{"compound": "In at the coincidence-site interface formed by Mo(110) and 3C-SiC(111) with Si termination", "system": "solute coverage 1 atom per 0.84 nm², 6:5 coincidence cell, 19.5° rotation, SiC strained 2.3% and 0.2%", "method": "r²SCAN", "remark": "not checked against measurements; an idealized interface, with no sites tried inside the SiC; includes a transfer of charge that parted faces wouldn't have", "free-surface segregation energy from a substitutional site in bulk Mo (negative if bound) (solute on the SiC fracture surface) [eV]": -2.23}
{"compound": "pristine Ru(0001) slab", "system": "band of the antisymmetric Ti-N stretch of N bonded to two C, Ru and Ti (mixed with the skeletal bend at N bonded to two C, Ru and Ti; one mode per cell) at the reacting site after the step Ti(NMe2)4 → Ti(NMe2)3* + NMe2*, supercell cross-section 1.0 nm²", "method": "rev-vdW-DF2", "remark": "the product may have lower forms", "mean length of the stretching bonds [Å]": 2.044}
{"compound": "gaseous GaH2(NMe2)", "system": "name: (dimethylamido)dihydridogallium", "method": "G0W0@ωB97X-D3(BJ)//ωB97X-D3(BJ)", "remark": "not checked against measurements", "binding energy of occupied level 2 (counted from the highest, with levels of like energy grouped) [eV]": 11.1, "binding energy of occupied level 3 (counted from the highest, with levels of like energy grouped) [eV]": 11.5, "binding energy of occupied level 4 (counted from the highest, with levels of like energy grouped) [eV]": 13.2, "binding energy of occupied level 5 (counted from the highest, with levels of like energy grouped) [eV]": 13.9, "binding energy of occupied level 6 (counted from the highest, with levels of like energy grouped) [eV]": 14.3, "binding energy of occupied level 7 (counted from the highest, with levels of like energy grouped) [eV]": 15.2}
{"compound": "amorphous indium gallium zinc oxide with an atomic ratio of In:Ga:Zn = 10:1:1", "system": "H on metal at an O vacancy holding two H (charge +2)", "method": "HSE06 on r2SCAN geometries", "remark": "such values missed their lab check, which had only other elements; a learned potential made the glass; some sites include a lasting rearrangement of the glass", "size of the quadrupole coupling C_Q of ²H (mean over 7 sites) [MHz]": 0.055, "size of the quadrupole coupling C_Q of ²H (lowest of 7 sites) [MHz]": 0.023, "size of the quadrupole coupling C_Q of ²H (highest of 7 sites) [MHz]": 0.077, "scatter (1σ) of the size of the quadrupole coupling C_Q of ²H (over 7 sites) [MHz]": 0.020}
{"compound": "GaN (gallium(III) nitride)", "system": "pair made of scandium replacing gallium and beryllium replacing gallium, charge 0, Cs symmetry, local vibrational mode: the 2nd highest of 5", "method": "HSE06 at r2SCAN's lattice", "harmonic wavenumber [cm-1]": 802}
{"compound": "tetragonal (P42/nmc) Hf0.5Zr0.5O2 with Tb on 18.8% of the cation sites and compensating vacancies on 4.69% of the O sites", "system": "stress-free, one quasi-random Hf13Zr13Tb6O61 cell", "method": "LDA", "remark": "the same calculation in r2SCAN+rVV10 missed its lab check; the tetragonal cell is distorted, and is tetragonal only on average; nearer to cubic than to tetragonal", "mean static permittivity (at fixed strain)": 28.6, "lowest principal static permittivity (at fixed strain)": 26.1, "middle principal static permittivity (at fixed strain)": 27.7, "highest principal static permittivity (at fixed strain)": 32.0}
{"compound": "zinc-blende SiGe", "space_group": "F-43m", "system": "Pd on Si's site, an ordered alloy, charge +1, spin 1/2, about C3v symmetry, nucleus: Si with 4 Ge at 2.40 Å, 10.02 Å from the atom with the most spin, mean of 3 alike", "method": "r2SCAN on HSE06 geometries", "remark": "sensitive to the k-mesh; rough, as it's sensitive to the k-mesh; the isotropic part lacks core polarization", "isotropic ²⁹Si hyperfine coupling a [MHz]": -4.63, "axial ²⁹Si hyperfine coupling b (A∥ = a + 2b) [MHz]": -1.20}
{"compound": "amorphous gallium zinc oxide with an atomic Ga:Zn ratio of 2:1", "system": "O atom (bonded to 1 Ga and 3 Zn at 1.88 to 2.03 Å), quenched sample no. 4, free of defects", "method": "LAK on r2SCAN geometries", "remark": "such values missed their lab check; a learned potential made the glass", "quadrupole coupling C_Q of ¹⁷O [MHz]": 3.23}
{"compound": "Re single atom + V_Se(top) in free-standing InSe monolayer", "system": "adsorbed from below", "method": "r2SCAN+rVV10", "remark": "this method missed its lab check", "height above the sheet's mid-plane [Å]": -2.89}
{"compound": "H-terminated Ge(110) (one H per surface Ge atom)", "system": "etch step (*Ge)(*GeH)2Ge(CH3) + H2O(g) → (*Ge)(*GeH)Ge(CH3)(OH) + *GeH2 (H2O breaking the Ge-Ge chain bond), supercell cross-section 1.36 nm²", "method": "r2SCAN+rVV10", "remark": "the saddle covers only part of the step", "change in the cell's outward dipole (at the transition state, from the surface before the step) [e Å]": -0.01, "Hirshfeld charge of the reacting O atom (at the transition state) [e]": -0.19, "Hirshfeld charge of the reacting H atom (at the transition state) [e]": 0.03}
{"compound": "InAs (F-43m) with Mn replacing 3.12% of the In atoms (5.6×10²⁰ cm⁻³)", "system": "periodic doping, neutral charge state, lattice vectors held at pristine r2SCAN+rVV10 values, SOC off", "method": "TASK on r2SCAN geometries", "remark": "not checked against measurements", "shift on doping of the lowest level into which the valence band edge splits (majority spin) [eV]": -0.615, "spectral weight of the lowest level into which the valence band edge splits (majority spin) [%]": 8, "shift on doping of the second-lowest level into which the valence band edge splits (majority spin) [eV]": 0.165, "spectral weight of the second-lowest level into which the valence band edge splits (majority spin) [%]": 91}
{"compound": "hydroxylated monoclinic HfO2 (-111) with terminal and bridging OH densities of 2.3 and 2.3 nm⁻² respectively", "system": "reaction O-H* + GeI4 → O-GeI3* + HI (first ligand exchange), slab area 1.31 nm² per cell", "method": "rev-vdW-DF2//r2SCAN+rVV10", "remark": "not checked against measurements", "adsorption energy before reaction (negative if bound) [eV]": -0.92, "reaction energy (from the separated reactants to the separated products) [eV]": -0.19, "reaction energy (from the separated reactants to the separated products, at the best site found) [eV]": -0.44, "reaction energy (from the separated reactants to the adsorbed products, before desorption) [eV]": -0.78, "desorption energy of the gaseous product [eV]": 0.59}